Simulation summary

With HSE06 on r2SCAN geometries, we obtain for an In atom (neighbours O at 2.05, 2.09, 2.13 and 2.14 Å; nearest metal Ga at 3.24 Å; 2.21 Å from the defect) at an O vacancy (charge +1; the missing O was bonded to 1 In and 2 Ga; nearest metals Ga at 1.9 Å, In at 2.2 Å, Ga at 2.6 Å, Zn at 3.2 Å and Zn at 3.3 Å) in amorphous InGaZnO4 of low density (4.75 g/cm³) (remark: a learned potential made the glass; this form is never the stable one in HSE06) a s-channel spin population in the atom's projector augmented-wave sphere of 0.037 electrons, a p-electron spin moment of the atom within its PAW sphere of 0.027 electrons and a d-orbital spin population in the atom's PAW sphere of 0.009 electrons.